Calculated properties

Ge2PbSi in #156, (11-20) in-plane biaxial strain of -2% by r2SCAN+D3(BJ) => density of states within about 0.2 eV of the Fermi level 0.146 states/eV per atom
GaLa2NiSb4 in #115 by PBE => volume 25.6 Å³ per atom
KTiS2 in R-3m, +3% biaxial strain in the (11-20) plane by MACE-MPA-0 (machine-learned potential) => volume 21.9 Å³ per atom
O5SnW in #107 by PBE (remark: doubtful: it includes the strain energy of another functional's geometry) => energy of formation -1.66 eV per atom